| compound | functional | remark | shortest bond from adsorbate Mo to surface Mo [Å] | closest C(ads)–Mo(surf) contact [Å] | closest H(ads)–Mo(surf) contact [Å] | maximum C-C bond length within the adsorbate [Å] | C–H bond length in the adsorbate [Å] |
|---|---|---|---|---|---|---|---|
| Mo(CH2CHCCH2)(ads) on Mo(110) | rev-vdW-DF2 | a bond is so stretched that an adsorbate may be little more than its pieces; some starts fell apart, so it may be short-lived | 2.41 | 2.16 | 2.04 | 1.49 | 1.16 |